Relaxed structures from a DFT study of SiH3Cl adsorbed on Co/Si-terminated CoSi(100) precovered with 8.5 Cl per nm²

They can include metastable forms and reference structures, such as a clean host or a free molecule. Learned potentials proposed many of the starting structures, and made any amorphous part.

A slab (Cl11Co48H3Si49), relaxed in rev-vdW-DF2 with the first 48 atoms held:
111
Lattice="12.4992 0 0 -3.1248 9.3744 0 0 0 27.5" pbc="T T F"
Co 0 2.219 6
Co 6.25 2.219 6
Co 3.125 5.344 6
Co 9.374 5.344 6
Co 0 8.469 6
Co 6.25 8.469 6
Si 0.983 0 6.055
Si 7.232 0 6.055
Si 4.107 3.125 6.055
Si 10.357 3.125 6.055
Si 0.983 6.25 6.055
Si 7.232 6.25 6.055
Si 4.687 0.58 6.874
Si 10.937 0.58 6.874
Co 2.468 1.562 6.929
Co 8.718 1.562 6.929
Si 1.562 3.704 6.874
Si 7.812 3.704 6.874
Co -0.657 4.687 6.929
Co 5.593 4.687 6.929
Si -1.562 6.829 6.874
Si 4.687 6.829 6.874
Co 2.468 7.812 6.929
Co 8.718 7.812 6.929
Co 4.687 2.468 8.21
Co 10.937 2.468 8.21
Co 1.562 5.593 8.21
Co 7.812 5.593 8.21
Co -1.562 8.718 8.21
Co 4.687 8.718 8.21
Si 0.58 1.562 8.264
Si 6.829 1.562 8.264
Si 3.704 4.687 8.264
Si 9.954 4.687 8.264
Si 0.58 7.812 8.264
Si 6.829 7.812 8.264
Co 5.344 0 9.138
Co 11.594 0 9.138
Si 3.125 0.983 9.084
Si 9.374 0.983 9.084
Co 2.219 3.125 9.138
Co 8.469 3.125 9.138
Si 0 4.107 9.084
Si 6.25 4.107 9.084
Co -0.906 6.25 9.138
Co 5.344 6.25 9.138
Si 3.125 7.232 9.084
Si 9.374 7.232 9.084
Co 0.006 2.207 10.41
Co 6.255 2.207 10.409
Co 3.148 5.361 10.405
Co 9.398 5.362 10.404
Co -0.001 8.463 10.439
Co 6.249 8.464 10.439
Si 4.106 3.098 10.473
Si 10.356 3.098 10.474
Si 0.989 6.26 10.47
Si 7.239 6.262 10.469
Si -2.142 9.351 10.537
Si 4.107 9.351 10.535
Co 2.481 1.533 11.312
Co 8.731 1.534 11.31
Si 1.585 3.666 11.287
Si 7.834 3.668 11.284
Co -0.641 4.626 11.3
Co 5.608 4.626 11.3
Si -1.53 6.793 11.327
Si 4.72 6.792 11.327
Si 4.636 0.55 11.368
Si 10.886 0.55 11.37
Co 2.508 7.794 11.359
Co 8.758 7.795 11.359
Co 1.578 5.58 12.521
Co 7.827 5.582 12.52
Co 4.75 2.49 12.586
Co 11.002 2.491 12.589
Si 0.631 1.536 12.729
Si 6.879 1.539 12.723
Si 3.688 4.7 12.716
Si 9.938 4.702 12.714
Co -1.6 8.602 12.729
Co 4.648 8.602 12.724
Si 0.623 7.748 12.774
Si 6.871 7.748 12.776
Co 2.251 3.076 13.434
Co 8.501 3.08 13.427
Co -0.88 6.109 13.409
Co 5.369 6.108 13.409
Co 2.228 9.307 13.437
Co 8.477 9.306 13.44
Si 0.136 3.995 13.511
Si 6.386 3.993 13.506
Si 3.144 7.061 13.675
Si 9.392 7.062 13.675
Si 3.661 1.452 14.293
Si 9.909 1.459 14.291
Cl -0.932 9.257 14.877
Cl 5.304 9.27 14.854
Cl -0.524 4.893 15.415
Cl 5.721 4.874 15.413
Cl 5.195 0.675 15.666
Cl 11.428 0.654 15.673
Cl 2.694 2.949 15.691
Cl 8.951 2.957 15.681
Cl 2.761 6.742 15.731
Cl 9.007 6.728 15.73
H 5.957 7.248 17.171
Cl 8.394 0.415 18.389
Si 6.214 7.943 18.457
H 7.669 8.174 18.653
H 5.643 7.177 19.596

A slab (Cl11Co48H3Si49), relaxed in rev-vdW-DF2 with the first 48 atoms held:
111
Lattice="12.4992 0 0 -3.1248 9.3744 0 0 0 27.5" pbc="T T F"
Co 0 2.219 6
Co 6.25 2.219 6
Co 3.125 5.344 6
Co 9.374 5.344 6
Co 0 8.469 6
Co 6.25 8.469 6
Si 0.983 0 6.055
Si 7.232 0 6.055
Si 4.107 3.125 6.055
Si 10.357 3.125 6.055
Si 0.983 6.25 6.055
Si 7.232 6.25 6.055
Si 4.687 0.58 6.874
Si 10.937 0.58 6.874
Co 2.468 1.562 6.929
Co 8.718 1.562 6.929
Si 1.562 3.704 6.874
Si 7.812 3.704 6.874
Co -0.657 4.687 6.929
Co 5.593 4.687 6.929
Si -1.562 6.829 6.874
Si 4.687 6.829 6.874
Co 2.468 7.812 6.929
Co 8.718 7.812 6.929
Co 4.687 2.468 8.21
Co 10.937 2.468 8.21
Co 1.562 5.593 8.21
Co 7.812 5.593 8.21
Co -1.562 8.718 8.21
Co 4.687 8.718 8.21
Si 0.58 1.562 8.264
Si 6.829 1.562 8.264
Si 3.704 4.687 8.264
Si 9.954 4.687 8.264
Si 0.58 7.812 8.264
Si 6.829 7.812 8.264
Co 5.344 0 9.138
Co 11.594 0 9.138
Si 3.125 0.983 9.084
Si 9.374 0.983 9.084
Co 2.219 3.125 9.138
Co 8.469 3.125 9.138
Si 0 4.107 9.084
Si 6.25 4.107 9.084
Co -0.906 6.25 9.138
Co 5.344 6.25 9.138
Si 3.125 7.232 9.084
Si 9.374 7.232 9.084
Co 0.003 2.222 10.398
Co 6.261 2.231 10.408
Co 3.146 5.345 10.414
Co 9.361 5.34 10.432
Co 0.003 8.455 10.424
Co 6.239 8.454 10.434
Si 4.104 3.112 10.475
Si 10.351 3.104 10.474
Si 0.995 6.238 10.477
Si 7.229 6.218 10.542
Si -2.141 9.368 10.489
Si 4.1 9.36 10.525
Si 10.899 0.569 11.332
Co 2.476 1.534 11.284
Co 8.723 1.542 11.309
Si 1.578 3.673 11.308
Si 7.834 3.701 11.33
Co -0.624 4.637 11.286
Si -1.535 6.793 11.304
Si 4.706 6.781 11.314
Co 2.511 7.762 11.343
Co 8.744 7.778 11.343
Si 4.635 0.508 11.36
Co 5.645 4.626 11.359
Co 4.723 2.416 12.542
Co 11.004 2.478 12.581
Co 1.576 5.571 12.566
Co -1.549 8.669 12.61
Si 0.622 1.602 12.698
Si 6.872 1.551 12.706
Si 10.033 4.644 12.691
Si 6.832 7.884 12.686
Co 4.645 8.599 12.694
Si 3.703 4.677 12.761
Si 0.643 7.744 12.775
Co 7.889 5.649 12.887
Co 2.286 3.054 13.412
Co 8.513 3.135 13.445
Co -0.862 6.104 13.39
Co 5.402 6.107 13.43
Co 2.26 9.245 13.435
Co 8.509 9.322 13.426
Si 9.465 7.197 13.54
Si 6.224 3.874 13.621
Si 0.155 4.021 13.726
Si 3.167 7.019 13.692
H 8.294 4.614 14.077
Si 3.722 1.399 14.29
Si 9.975 1.422 14.291
Cl 8.342 0.004 14.818
Cl -0.948 9.3 14.755
H 5.332 6.313 14.998
Si 7.011 6.429 14.991
H 7.246 7.838 15.34
Cl -1.975 6.494 15.368
Cl 5.105 0.33 15.661
Cl 11.524 0.53 15.668
Cl 2.772 2.826 15.664
Cl 9.146 2.828 15.731
Cl 5.866 3.436 15.655
Cl 2.743 6.559 15.724
Cl -0.165 3.886 15.814
Cl 7.624 5.657 16.822

A slab (Cl11Co48H3Si49), relaxed in rev-vdW-DF2 with the first 48 atoms held:
111
Lattice="12.4992 0 0 -3.1248 9.3744 0 0 0 27.5" pbc="T T F"
Co 0 2.219 6
Co 6.25 2.219 6
Co 3.125 5.344 6
Co 9.374 5.344 6
Co 0 8.469 6
Co 6.25 8.469 6
Si 0.983 0 6.055
Si 7.232 0 6.055
Si 4.107 3.125 6.055
Si 10.357 3.125 6.055
Si 0.983 6.25 6.055
Si 7.232 6.25 6.055
Si 4.687 0.58 6.874
Si 10.937 0.58 6.874
Co 2.468 1.562 6.929
Co 8.718 1.562 6.929
Si 1.562 3.704 6.874
Si 7.812 3.704 6.874
Co -0.657 4.687 6.929
Co 5.593 4.687 6.929
Si -1.562 6.829 6.874
Si 4.687 6.829 6.874
Co 2.468 7.812 6.929
Co 8.718 7.812 6.929
Co 4.687 2.468 8.21
Co 10.937 2.468 8.21
Co 1.562 5.593 8.21
Co 7.812 5.593 8.21
Co -1.562 8.718 8.21
Co 4.687 8.718 8.21
Si 0.58 1.562 8.264
Si 6.829 1.562 8.264
Si 3.704 4.687 8.264
Si 9.954 4.687 8.264
Si 0.58 7.812 8.264
Si 6.829 7.812 8.264
Co 5.344 0 9.138
Co 11.594 0 9.138
Si 3.125 0.983 9.084
Si 9.374 0.983 9.084
Co 2.219 3.125 9.138
Co 8.469 3.125 9.138
Si 0 4.107 9.084
Si 6.25 4.107 9.084
Co -0.906 6.25 9.138
Co 5.344 6.25 9.138
Si 3.125 7.232 9.084
Si 9.374 7.232 9.084
Co 0.005 2.207 10.41
Co 6.255 2.207 10.409
Co 3.148 5.361 10.404
Co 9.398 5.361 10.405
Co -0.001 8.463 10.439
Co 6.25 8.464 10.439
Si 4.106 3.098 10.473
Si 10.356 3.097 10.474
Si 0.989 6.26 10.469
Si 7.239 6.261 10.469
Si -2.142 9.351 10.537
Si 4.107 9.351 10.534
Co 2.481 1.533 11.312
Co 8.731 1.534 11.31
Si 1.585 3.666 11.287
Si 7.835 3.668 11.285
Co -0.641 4.626 11.3
Co 5.608 4.626 11.3
Si -1.53 6.793 11.327
Si 4.72 6.791 11.327
Si 4.635 0.551 11.368
Si 10.886 0.55 11.37
Co 2.508 7.794 11.358
Co 8.759 7.794 11.359
Co 1.578 5.58 12.521
Co 7.827 5.582 12.52
Co 4.75 2.491 12.587
Co 11.002 2.491 12.59
Si 0.631 1.536 12.729
Si 6.879 1.539 12.723
Si 3.688 4.7 12.716
Si 9.938 4.702 12.715
Co -1.6 8.602 12.729
Co 4.648 8.602 12.721
Si 0.623 7.748 12.774
Si 6.871 7.748 12.774
Co 2.251 3.076 13.434
Co 8.5 3.08 13.429
Co -0.88 6.109 13.408
Co 5.369 6.108 13.409
Co 2.228 9.307 13.436
Co 8.477 9.305 13.44
Si 0.136 3.995 13.512
Si 6.385 3.994 13.507
Si 3.143 7.061 13.673
Si 9.393 7.062 13.675
Si 3.661 1.453 14.293
Si 9.91 1.459 14.292
Cl 5.304 9.268 14.847
Cl -0.932 9.258 14.877
Cl -0.524 4.892 15.415
Cl 5.72 4.879 15.415
Cl 5.192 0.675 15.665
Cl 11.425 0.652 15.673
Cl 8.946 2.949 15.686
Cl 2.694 2.95 15.691
Cl 2.762 6.745 15.731
Cl 9.008 6.728 15.728
H 6.25 7.381 17.17
Cl 7.968 0.252 18.355
Si 5.576 7.688 18.458
H 4.433 6.768 18.693
H 6.543 7.624 19.585

A slab (Cl11Co48H3Si49), relaxed in rev-vdW-DF2 with the first 48 atoms held:
111
Lattice="12.4992 0 0 -3.1248 9.3744 0 0 0 27.5" pbc="T T F"
Co 0 2.219 6
Co 6.25 2.219 6
Co 3.125 5.344 6
Co 9.374 5.344 6
Co 0 8.469 6
Co 6.25 8.469 6
Si 0.983 0 6.055
Si 7.232 0 6.055
Si 4.107 3.125 6.055
Si 10.357 3.125 6.055
Si 0.983 6.25 6.055
Si 7.232 6.25 6.055
Si 4.687 0.58 6.874
Si 10.937 0.58 6.874
Co 2.468 1.562 6.929
Co 8.718 1.562 6.929
Si 1.562 3.704 6.874
Si 7.812 3.704 6.874
Co -0.657 4.687 6.929
Co 5.593 4.687 6.929
Si -1.562 6.829 6.874
Si 4.687 6.829 6.874
Co 2.468 7.812 6.929
Co 8.718 7.812 6.929
Co 4.687 2.468 8.21
Co 10.937 2.468 8.21
Co 1.562 5.593 8.21
Co 7.812 5.593 8.21
Co -1.562 8.718 8.21
Co 4.687 8.718 8.21
Si 0.58 1.562 8.264
Si 6.829 1.562 8.264
Si 3.704 4.687 8.264
Si 9.954 4.687 8.264
Si 0.58 7.812 8.264
Si 6.829 7.812 8.264
Co 5.344 0 9.138
Co 11.594 0 9.138
Si 3.125 0.983 9.084
Si 9.374 0.983 9.084
Co 2.219 3.125 9.138
Co 8.469 3.125 9.138
Si 0 4.107 9.084
Si 6.25 4.107 9.084
Co -0.906 6.25 9.138
Co 5.344 6.25 9.138
Si 3.125 7.232 9.084
Si 9.374 7.232 9.084
Co 0.007 2.223 10.399
Co 6.279 2.216 10.395
Co 9.373 5.343 10.427
Co 3.145 5.361 10.408
Co -0.008 8.463 10.434
Co 6.226 8.451 10.431
Si 4.113 3.119 10.45
Si 10.352 3.11 10.481
Si 0.987 6.248 10.493
Si 7.231 6.22 10.522
Si -2.142 9.371 10.503
Si 4.105 9.363 10.511
Si 4.659 0.533 11.331
Si 10.9 0.561 11.326
Co 2.497 1.521 11.324
Co 8.729 1.528 11.3
Si 1.573 3.69 11.29
Si 7.822 3.683 11.33
Co -0.621 4.64 11.306
Co 5.639 4.63 11.313
Si -1.536 6.786 11.312
Co 2.475 7.814 11.346
Co 8.742 7.778 11.327
Si 4.705 6.755 11.367
Co 4.76 2.447 12.492
Co 11.008 2.456 12.572
Co 1.608 5.608 12.598
Co -1.542 8.657 12.634
Si 6.873 1.525 12.747
Si 0.613 1.611 12.704
Si 9.995 4.62 12.718
Si 3.744 4.66 12.709
Co 7.865 5.598 12.716
Si 6.829 7.882 12.67
Co 4.636 8.611 12.68
Si 0.615 7.761 12.828
Co 8.536 3.029 13.399
Co 2.282 3.075 13.356
Co -0.881 6.087 13.405
Co 8.512 9.282 13.416
Co 5.42 6.053 13.526
Si 9.442 7.165 13.51
Si 3.052 7.157 13.572
Co 2.205 9.336 13.591
Si 6.326 3.818 13.669
Si 0.176 4.034 13.732
Si 3.438 1.23 13.908
Si 9.987 1.389 14.284
H 6.001 0.735 14.692
Cl 5.38 9.225 14.818
Cl 7.259 6.254 14.932
Cl -1.115 9.267 14.851
Cl 4.036 6.275 15.354
Cl -2.088 6.427 15.359
Cl 2.896 2.737 15.53
Cl 11.446 0.401 15.671
Cl 9.125 2.859 15.663
Cl 5.969 3.42 15.731
Cl -0.141 3.809 15.806
Si 2.03 8.958 15.908
Cl 1.051 7.178 16.465
H 4.36 0.631 16.602
H 3.336 8.845 16.614

A slab (Cl11Co48H3Si49), relaxed in rev-vdW-DF2 with the first 48 atoms held:
111
Lattice="12.4992 0 0 -3.1248 9.3744 0 0 0 25" pbc="T T F"
Co 0 2.219 6
Co 6.25 2.219 6
Co 3.125 5.344 6
Co 9.374 5.344 6
Co 0 8.469 6
Co 6.25 8.469 6
Si 0.983 0 6.055
Si 7.232 0 6.055
Si 4.107 3.125 6.055
Si 10.357 3.125 6.055
Si 0.983 6.25 6.055
Si 7.232 6.25 6.055
Si 4.687 0.58 6.874
Si 10.937 0.58 6.874
Co 2.468 1.562 6.929
Co 8.718 1.562 6.929
Si 1.562 3.704 6.874
Si 7.812 3.704 6.874
Co -0.657 4.687 6.929
Co 5.593 4.687 6.929
Si -1.562 6.829 6.874
Si 4.687 6.829 6.874
Co 2.468 7.812 6.929
Co 8.718 7.812 6.929
Co 4.687 2.468 8.21
Co 10.937 2.468 8.21
Co 1.562 5.593 8.21
Co 7.812 5.593 8.21
Co -1.562 8.718 8.21
Co 4.687 8.718 8.21
Si 0.58 1.562 8.264
Si 6.829 1.562 8.264
Si 3.704 4.687 8.264
Si 9.954 4.687 8.264
Si 0.58 7.812 8.264
Si 6.829 7.812 8.264
Co 5.344 0 9.139
Co 11.594 0 9.139
Si 3.125 0.983 9.084
Si 9.374 0.983 9.084
Co 2.219 3.125 9.139
Co 8.469 3.125 9.139
Si 0 4.107 9.084
Si 6.25 4.107 9.084
Co -0.906 6.25 9.139
Co 5.344 6.25 9.139
Si 3.125 7.232 9.084
Si 9.374 7.232 9.084
Co 0.01 2.208 10.404
Co 6.254 2.221 10.406
Co 3.164 5.362 10.41
Co 9.385 5.361 10.407
Co -0.002 8.461 10.433
Co 6.249 8.461 10.441
Si 4.108 3.112 10.479
Si 10.352 3.096 10.471
Si 0.995 6.253 10.46
Si 7.233 6.255 10.488
Si -2.143 9.349 10.527
Si 4.106 9.359 10.531
Co 2.482 1.53 11.302
Co 8.729 1.534 11.308
Si 1.598 3.66 11.285
Si 7.82 3.676 11.3
Co -0.637 4.62 11.292
Co 5.603 4.642 11.335
Si -1.527 6.788 11.315
Si 4.726 6.795 11.34
Co 2.51 7.787 11.348
Si 10.883 0.544 11.368
Si 4.637 0.55 11.354
Co 8.754 7.789 11.357
Co 1.59 5.564 12.5
Co 4.741 2.475 12.574
Co 11.024 2.486 12.572
Co 7.816 5.583 12.56
Si 0.638 1.528 12.712
Si 6.865 1.588 12.719
Si 9.947 4.712 12.696
Si 0.62 7.754 12.747
Co -1.603 8.594 12.707
Co 4.661 8.63 12.706
Si 3.715 4.682 12.782
Si 6.876 7.757 12.807
Co 2.257 3.051 13.436
Co 8.549 3.091 13.398
Co -0.858 6.103 13.388
Co 2.227 9.306 13.419
Co 8.492 9.296 13.432
Si 0.147 3.983 13.497
Co 5.36 6.142 13.46
Si 3.136 7.076 13.609
Si 9.398 7.056 13.648
Si 6.394 4.017 13.654
Si 3.642 1.391 14.267
Si 9.988 1.486 14.297
Cl 8.412 0.019 14.822
Cl -0.966 9.211 14.847
Cl -0.5 4.885 15.396
H 5.547 6.554 15.412
Cl 2.5 6.615 15.596
Cl 5.126 0.513 15.656
Cl 11.456 0.577 15.668
Cl 2.654 2.873 15.691
Cl 9.143 2.99 15.662
Cl 5.992 3.737 15.719
Cl 9.134 6.722 15.705
Si 5.192 6.633 16.921
H 4.573 7.952 17.19
H 4.381 5.474 17.339
Cl 6.918 6.58 18.053
